At the TASK level, Nb5Fe (P4/mmm) (+1.6% biaxial strain in the (001) plane) shows a magnetic moment of 0.12 μB/atom. At the HSE12 level, Sc3CuIn2 (P4/mmm) shows a magnetic moment of 0.06 μB/atom. According to DFT (PBEsol), V2Zn5Fe (C222) (lattice parameters set to V2AlZn5 values) (remark: doubtful) has a magnetic moment of 0.03 μB/atom. According to optB88-vdW, Ni2Ta4S7O5 (Amm2) has a magnetic moment of 0.05 μB/atom. According to r2SCAN meta-GGA, manganese(II) selenide (R-3m) has a magnetic moment of 0.00 μB/atom. At the AM05 level, Hf2CrN (P-3m1) shows a magnetic moment of 0.00 μB/atom. At the vdW-DF-cx level, MoFe5 (C2/m) (lattice parameters set to MoCr5 values) shows a magnetic moment of 1.72 μB/atom. At the vdW-DF2 level, EuCuGe3 (I4mm) shows a magnetic moment of 1.38 μB/atom. At the HSE06 hybrid DFT level, L12 Ni3Co (Pm-3m) shows a magnetic moment of 1.04 μB/atom. Experiment gives Co0.25Ni0.75 (alloy, Fm-3m) a saturation moment per atom of 0.89 μB. At the MS0 level, VSnS3Se (Pm) shows a magnetic moment of 0.16 μB/atom. At the r2SCAN+rVV10 level, wolframite-type nickel(II) molybdate (-2% (010) biaxial strain) (remark: not the ground state) shows a magnetic moment of 0.33 μB/atom. According to SCAN+rVV10, FeGa2Te4 (P-42m) (remark: not the ground state) has a magnetic moment of 0.57 μB/atom. According to vdW-DF-C09, PbCrF6 (R-3) has a magnetic moment of 0.25 μB/atom. According to vdW-DF-cx, CrSeTe (P3m1) has a magnetic moment of 0.80 μB/atom. According to optB88-vdW+SOC, CoNi3S4 (P-43m) has a magnetic moment of 0.17 μB/atom. According to r2SCAN meta-GGA, Hf3V2In (Cmmm) has a magnetic moment of 0.82 μB/atom. According to DFT-LDA, VCo3Al2 (P4/mmm) ([001] axis strained uniaxially by +2.4%) has a magnetic moment of 0.00 μB/atom. At the MGGAC level, FrMnBr3 (P63/mmc) (remark: not the ground state) shows a magnetic moment of 1.00 μB/atom. According to DFT (PBEsol), Cu2CdVS2Se2 (Fmm2) (on the lattice of Cu2CdSnS2Se2) has a magnetic moment of 0.12 μB/atom. At the optB86b-vdW level, TiCu (P21/m) (on the lattice of TiPt) shows a magnetic moment of 0.15 μB/atom. According to OFR2, ZrCoNiSi2 (I-4m2) ([001] axis strained by +2%, remaining dimensions unchanged) has a magnetic moment of 0.18 μB/atom. According to HSE06 hybrid DFT, MgMnC2O6 (R-3) (-1% (10-10) biaxial strain) has a magnetic moment of 0.50 μB/atom. According to TASK, CuCrO2 (Cmcm) (at 3 GPa) has a magnetic moment of 0.00 μB/atom. At the DFT-LDA level, MnCo2Ni2 (C2/m) shows a magnetic moment of 0.68 μB/atom. At the PBE0 level, YCrF6 (R-3) (-3% (0001) biaxial strain) shows a magnetic moment of 0.38 μB/atom. At the HSE03 level, MnRhBi (F-43m) shows a magnetic moment of 1.42 μB/atom. At the HISS level, ZnCuP2O7 (P1) shows a magnetic moment of 0.09 μB/atom. According to BEEF-vdW, GdYO2F2 (C2/m) has a magnetic moment of 1.17 μB/atom. At the r2SCAN+rVV10 level, iron platinum (Pmma) shows a magnetic moment of 0.00 μB/atom. Experimentally, FePt (L1_0, P4/mmm) has a saturation moment per atom of 1.7 μB (approximate value, magnetometry). At the r2SCAN+rVV10 level, iron(IV) fluoride (Cmmm) (remark: not the ground state) shows a magnetic moment of 0.00 μB/atom. At the r2SCAN+SOC level, CaMn2P2 (P-3m1) ([0001] axis strained uniaxially by +1.5%) shows a magnetic moment of 1.24 μB/atom. According to DFT (PBEsol), BaCrNiAs2 (I-4m2) (+2.4% (100) biaxial strain) has a magnetic moment of 0.39 μB/atom.